compound	symmetry	case	functional	remark	result
InLa3Mg2	C2/m, monoclinic	Hg_In center, substituted fraction x = 1/4	PBEsol	-	DOS near E_F (about ±0.4 eV) 0.972 states/eV per atom
CdClO2Sb	P21/m, monoclinic	-	LDA	-	hole effective mass (harmonic mean over directions) 1.103 m₀
Mn5Si	P-62m, hexagonal	V_Mn× center (next to 10 Mn and 2 Si), periodic cell with 36 atoms	PBEsol	-	DOS near E_F (about ±0.4 eV) 1.148 states/eV per atom
In5RbS8	C2/m, monoclinic	As_S center (site 2 of 4), 12.5% As substitution	PBEsol	doubtful	total spin moment m_s of the cell 0.333 Bohr magnetons; largest local magnetic moment (spin contribution) 0.128 Bohr magnetons